DFT results

Crystal	Case	Method	Remark	Result
solid C8H20O2Si (SMILES CC(C)(C)[Si](O)(O)C(C)(C)C)	molecular crystal, space group C2/c, 8 formula units per primitive cell	r²SCAN+rVV10//rev-vdW-DF2	the same calculation in rev-vdW-DF2 missed its lab check on differences between like compounds	static energy of sublimation ΔE<sub>sub</sub>, phonons and molecular vibrations excluded 118.9 kJ mol⁻¹; molar enthalpy of sublimation at T = 298 K, taken as the electronic sublimation energy minus 2RT 114.0 kJ mol⁻¹
solid Ru(C7H9O2)3 (C7H9O2 has SMILES CC(=O)C1=C([O-])CCC1)	hypothetical molecular crystal isostructural with its aluminum counterpart, space group P21/c, 4 formula units per primitive cell	r²SCAN+rVV10//rev-vdW-DF2	the same calculation in rev-vdW-DF2 missed its lab check on differences between like compounds	static energy of sublimation ΔE<sub>sub</sub>, phonons and molecular vibrations excluded 198.5 kJ mol⁻¹; molar enthalpy of sublimation at T = 298 K, taken as the electronic sublimation energy minus 2RT 193.5 kJ mol⁻¹
solid Fe2(C2H4OSe2)(CO)6 (C2H4OSe2 has SMILES [Se-]COC[Se-])	molecular crystal, space group P21, 2 formula units per primitive cell, an ordered model of a disordered crystal	r²SCAN-D4//rev-vdW-DF2	the same calculation in rev-vdW-DF2 missed its lab check on differences between like compounds	static energy of sublimation ΔE<sub>sub</sub>, phonons and molecular vibrations excluded 104.3 kJ mol⁻¹; enthalpy change on sublimation at 298 K 99.3 kJ mol⁻¹; dispersion component (D4) of the static energy of sublimation 63.0 kJ mol⁻¹
solid Pt(cod)(Me)Br	molecular crystal structure, sp. gr. P212121, primitive cell containing 4 f.u.	rev-vdW-DF2	this method missed its lab check on differences between like compounds; this functional's sublimation energies depend on the pseudopotentials	static energy of sublimation ΔE<sub>sub</sub>, phonons and molecular vibrations excluded 113.1 kJ mol⁻¹; enthalpy change on sublimation at 298 K 109.6 kJ mol⁻¹; negative of the intermolecular lattice energy 116.8 kJ mol⁻¹; monomer relaxation energy E(optimized) − E(crystal geometry) -3.7 kJ mol⁻¹
solid Cu(C5H2F7N2)2 (C5H2F7N2 has SMILES N=C(C(F)=C([NH-])C(F)(F)F)C(F)(F)F)	molecular crystal in the P42/n structure, primitive cell of 4 formula units	r²SCAN-D4//rev-vdW-DF2	the same calculation in rev-vdW-DF2 missed its lab check on differences between like compounds	static energy of sublimation ΔE<sub>sub</sub>, phonons and molecular vibrations excluded 119.1 kJ mol⁻¹; enthalpy change on sublimation at 298 K 114.5 kJ mol⁻¹; dispersion component (D4) of the static energy of sublimation 68.9 kJ mol⁻¹
solid W(C10H18F4P2)(CO)5 (C10H18F4P2 has SMILES CC(C)(C)P1C(F)(F)P(C(C)(C)C)C1(F)F)	molecular crystal, space group P21/c, 8 formula units per primitive cell	r²SCAN+rVV10//rev-vdW-DF2	the same calculation in rev-vdW-DF2 missed its lab check on differences between like compounds	static energy of sublimation ΔE<sub>sub</sub>, phonons and molecular vibrations excluded 128.6 kJ mol⁻¹; molar enthalpy of sublimation at T = 298 K, taken as the electronic sublimation energy minus 2RT 123.6 kJ mol⁻¹
sublimation 1/2 Al2(C6H15OSi)4H2(s) → AlC12H31O2Si2(g) (C6H15OSi has SMILES CC(C)(C)[Si](C)(C)[O-])	molecular crystal, space group Pbcn, 4 formula units per primitive cell	PBE0-D4//rev-vdW-DF2	the same calculation in rev-vdW-DF2 missed its lab check on differences between like compounds	static energy of sublimation ΔE<sub>sub</sub>, phonons and molecular vibrations excluded 204.1 kJ mol⁻¹; molar enthalpy of sublimation at T = 298 K, taken as the electronic sublimation energy minus 2RT 199.2 kJ mol⁻¹
the sublimation 1/2 Al2(C17H32N3)2(OMe)2(Me)2(s) → AlC19H38N3O(g) (C17H32N3 has SMILES CCN(CC)C(=NC1CCCCC1)[N-]C1CCCCC1)	molecular crystal, space group C2/c, 2 formula units per primitive cell	r²SCAN+rVV10//rev-vdW-DF2	the same calculation in rev-vdW-DF2 missed its lab check on differences between like compounds	static energy of sublimation ΔE<sub>sub</sub>, phonons and molecular vibrations excluded 191.0 kJ mol⁻¹; enthalpy change on sublimation at 298 K 187.4 kJ mol⁻¹
solid Hf(C8H14NO2)2(NEt2)2 (C8H14NO2 has SMILES COCCN=C(C)C=C(C)[O-])	molecular crystal, space group P21/c, 4 formula units per primitive cell, hypothetical packing copied from the Zr analogue	PBE0-D4//rev-vdW-DF2	the same calculation in rev-vdW-DF2 missed its lab check on differences between like compounds	static energy of sublimation ΔE<sub>sub</sub>, phonons and molecular vibrations excluded 125.4 kJ mol⁻¹; molar enthalpy of sublimation at T = 298 K, taken as the electronic sublimation energy minus 2RT 120.5 kJ mol⁻¹; dispersion component (D4) of the static energy of sublimation 155.0 kJ mol⁻¹
solid Fe(C11H23ClGeN2)(CO)4 (C11H23ClGeN2 has SMILES CC(C)[N]1C(C(C)(C)C)=[N+](C(C)C)[Ge-]1[Cl])	molecular crystal of Pbca symmetry, primitive cell containing 8 formula units	r²SCAN+rVV10//rev-vdW-DF2	the same calculation in rev-vdW-DF2 missed its lab check on differences between like compounds	static energy of sublimation ΔE<sub>sub</sub>, phonons and molecular vibrations excluded 131.6 kJ mol⁻¹; molar enthalpy of sublimation at T = 298 K, taken as the electronic sublimation energy minus 2RT 126.7 kJ mol⁻¹
sublimation 1/3 Cu3(C4H2F3N2)3(s) → CuC4F3H2N2(g) (C4H2F3N2 has SMILES FC(F)(F)c1cc[n-]n1)	molecular crystal in the P21/c structure, primitive cell of 8 formula units	PBE0-D4//rev-vdW-DF2	the same calculation in rev-vdW-DF2 missed its lab check on differences between like compounds	static energy of sublimation ΔE<sub>sub</sub>, phonons and molecular vibrations excluded 316.7 kJ mol⁻¹; molar enthalpy of sublimation at T = 298 K, taken as the electronic sublimation energy minus 2RT 311.8 kJ mol⁻¹
solid C3H12BN (SMILES [BH3-][NH2+]CCC)	molecular crystal in the P21/c structure, primitive cell of 4 formula units	r²SCAN-D4//rev-vdW-DF2	the same calculation in rev-vdW-DF2 missed its lab check on differences between like compounds	static energy of sublimation ΔE<sub>sub</sub>, phonons and molecular vibrations excluded 92.3 kJ mol⁻¹; enthalpy change on sublimation at 298 K 87.6 kJ mol⁻¹; dispersion component (D4) of the static energy of sublimation 26.5 kJ mol⁻¹